Q: What does HSE06 give for the (As(Ga) + Be(Ga)) complex in zinc-blende GaAs (charge 0, spin 1/2, about Cs symmetry, nucleus: As with 3 Ga at 2.48 to 2.49 Å and 1 As at 2.52 Å, 4.13 Å from the atom with the most spin, mean of 2 alike) (remark: the isotropic part lacks core polarization; in a test radical the isotropic part was over 25% off the all-electron value)?
A: The ⁷⁵As hyperfine principal component A1 (ordered by increasing magnitude) is 65.1 MHz, the ⁷⁵As principal hyperfine coupling constant of intermediate magnitude is 65.7 MHz and the arsenic-75 hyperfine tensor eigenvalue with the largest absolute value is 201 MHz.